Calculated properties

With r2SCAN+SOC, we obtain for a neutral vacancy on the Sr sublattice in SrLaAg₂Ge₂ [P3̄m1] (24-atom cell) a DOS near EF (about ±0.4 eV) of 0.685 states/eV per atom. Calculations on Ti₅W [Cmmm] with r2SCAN-L yield a DOS near EF (about ±0.4 eV) of 1.473 states/eV per atom. Calculations on S-site As (next to 1 Mg and 3 Ti) in Mg₂ScTi₃S₈ [R3̄m] (1 in 16) with hybrid DFT (HSE06) (remark: doubtful: the average over energy may be far from the value at the Fermi level itself, and can even change the other way) yield a DOS near EF (about ±0.4 eV) of 0.387 states/eV per atom. With HISS, we obtain for Pt₈PdAl₂ [C2/m] a DOS near EF (about ±0.4 eV) of 0.467 states/eV per atom. Calculations on a neutral Sb-on-Ga antisite defect (site 6 of 6) in Ga₃AlN₂Sb₂ [P1] (32-atom cell) with DFT (r2SCAN) yield a DOS near EF (about ±0.4 eV) of 0.198 states/eV per atom. With DFT (r2SCAN), we obtain for a neutral Al-on-Ti antisite defect in Ti₂MnPt₂PdAl₂ [P4̄m2] (32-atom cell) a DOS near EF (about ±0.4 eV) of 0.467 states/eV per atom. Calculations on a neutral vacancy on the In sublattice (site 2 of 3) in Pd₆CuIn₅ [C2/m] (24-atom cell) with HISS yield a DOS near EF (about ±0.4 eV) of 0.273 states/eV per atom. With N12, we obtain for L12 PdCu₃ [Pm3̄m] a DOS near EF (about ±0.4 eV) of 0.332 states/eV per atom. With hybrid DFT (HSE06), we obtain for Ti₅MnIr₆ [Immm] a DOS near EF (about ±0.4 eV) of 0.320 states/eV per atom, a spin polarisation in the vicinity of the Fermi level of 2.05 % and a maximum local spin moment of 4.266 μB. With DFT (r2SCAN), we obtain for a neutral vacancy on the La sublattice in LaIrZn [Pnma] (24-atom cell) a DOS near EF (about ±0.4 eV) of 0.439 states/eV per atom. Calculations on Co₂AlSi₂ [P3̄m1] with rev-vdW-DF2 yield a DOS near EF (about ±0.4 eV) of 0.330 states/eV per atom. Calculations on Ru-site Fe in YRu₂Ga₂C [P4/mmm] (1 in 8) with hybrid DFT (HSE06) yield a DOS near EF (about ±0.4 eV) of 0.313 states/eV per atom. Calculations on Pt₆AgIn [P4/mmm] with DFT-PBEsol yield a DOS near EF (about ±0.4 eV) of 0.814 states/eV per atom. With hybrid DFT (HSE06), we obtain for Ru₂Sn₃Pb [Fmm2] a DOS near EF (about ±0.4 eV) of 0.485 states/eV per atom, an isotropic shear modulus μ (Hill approximation) of 66.22 GPa, an isotropic Young's modulus in the Voigt–Reuss–Hill (VRH) scheme of 169.9 GPa, a max. Γ phonon freq. (computed cell) of 224.7 1/cm, an alloy formation enthalpy from the I4/mcm parent compounds RuSn₂ and RuPb₂ of 14.07 meV atom⁻¹ and a ν (Hill average) of 0.283. Calculations on Pd-site Au (next to 3 Ir and 9 Pd) in Ir₂Pd₃ [R3̄m] (1 in 21) with SG4 yield a DOS near EF (about ±0.4 eV) of 1.263 states/eV per atom. Calculations on Al4Ti3C6 [R-3m] with DFT (r2SCAN) yield a DOS near EF (about ±0.4 eV) of 0.155 states/eV per atom. With DFT (r2SCAN), we obtain for a neutral Cu vacancy in Sc3CuO [Cmcm] (30-atom cell) a DOS near EF (about ±0.4 eV) of 0.789 states/eV per atom. With r2SCAN+SOC, we obtain for SrGaBi [Pnma] a DOS near EF (about ±0.4 eV) of 0.201 states/eV per atom. With hybrid DFT (HSE06), we obtain for the neutral Os self-interstitial in PbOsO₃ [I4₁/amd] (40-atom cell) a DOS near EF (about ±0.4 eV) of 0.399 states/eV per atom. Calculations on SrPdRuGe₂ [I4̄m2] with WC yield a DOS near EF (about ±0.4 eV) of 0.419 states/eV per atom. With TASK, we obtain for AgCu₄In [F4̄3m] a DOS near EF (about ±0.4 eV) of 0.310 states/eV per atom. Calculations on Sr2IrRh4Sb3 [P-4m2] with DFT (r2SCAN) yield a DOS near EF (about ±0.4 eV) of 0.670 states/eV per atom. With hybrid DFT (HSE06), we obtain for Zr-site Pb (site 1 of 4) in HfZr₄MoN₆ [P3m1] (1 in 16) a DOS near EF (about ±0.4 eV) of 0.258 states/eV per atom. With OFR2, we obtain for a neutral Te-on-Sn antisite defect (next to 6 Te) in HfSnS₂Te₂ [P3m1] (36-atom cell) a DOS near EF (about ±0.4 eV) of 0.302 states/eV per atom. Calculations on a neutral vacancy on the Si sublattice (next to 3 Cu and 3 Ni) in Ca₂Ni₃CuSi₂ [P3m1] (32-atom cell) with DFT (r2SCAN) yield a DOS near EF (about ±0.4 eV) of 0.512 states/eV per atom. Calculations on a neutral vacancy on the Zn sublattice (5-fold site) in SrZn₃Ga [I4mm] (25-atom cell) with hybrid DFT (HSE06) yield a DOS near EF (about ±0.4 eV) of 0.377 states/eV per atom. With hybrid DFT (HSE06), we obtain for Ga-site In in La₂Ni₂Ga [C2/c] (1 in 6) a DOS near EF (about ±0.4 eV) of 0.528 states/eV per atom. With DFT (LDA), we obtain for Ge-site Si in Zr₃CuAl₃Ge₂ [P6̄2m] (1 in 6) a DOS near EF (about ±0.4 eV) of 0.379 states/eV per atom. With DFT (LDA), we obtain for Ge-site Ga (site 1 of 3) in La₂Ni₃AlGe₄ [P4̄m2] (25% Ga) a DOS near EF (about ±0.4 eV) of 0.483 states/eV per atom. Calculations on TaMoWReSe₈ [Pmm2] with DFT (r2SCAN) (remark: doubtful: the cells may be in different spin or electronic states, so their differences needn't come from the stated change) yield a DOS near EF (about ±0.4 eV) of 0.397 states/eV per atom. With hybrid DFT (HSE06), we obtain for Mn₂Pt₁₀AsP [I4/mmm] a DOS near EF (about ±0.4 eV) of 0.333 states/eV per atom, a spin polarisation in the vicinity of the Fermi level of 11.68 % and a maximum local spin moment of 4.426 μB. Calculations on NiSi [Pmmn] with r2SCAN+rVV10 yield a DOS near EF (about ±0.4 eV) of 0.260 states/eV per atom.